Within PBEsol, Sc2InN3 (I4/mmm) (at 20 GPa) is found to have a lowest optical phonon at the zone centre (negative if imaginary) of 140.1 cm⁻¹, a mean lattice thermal conductivity at 300 K of 32.67 W/(m K), a lattice thermal conductivity across the c axis at 300 K of 37.57 W/(m K) and a mean lattice thermal conductivity at 300 K with a single isotope of each element of 32.72 W/(m K).
Hf₂TiGeO₈ (C222, no. 21) was studied in r2SCAN, where its lowest optical phonon at the zone centre (negative if imaginary) equals 88.22 cm⁻¹, its mean electronic relative permittivity equals 4.395 and its long-wavelength refractive index (mean over directions) equals 2.096.